Task: estimate the PBE0-D3(BJ) result for the gas-phase reaction GeMe3(acac) → GeMe3 + acac (acac: acetylacetonato).
Answer: shortest Ge-O distance to the leaving ligand in the reactant 1.851 Å, longest Ge-O distance to the leaving ligand in the reactant 2.736 Å, total Wiberg-Mayer bond order to the leaving ligand 0.68, relaxed force constant of the bond that breaks 233 N/m, Bader charge on the leaving ligand in the reactant -0.73 e and electronic dissociation energy to unrelaxed fragments 399 kJ/mol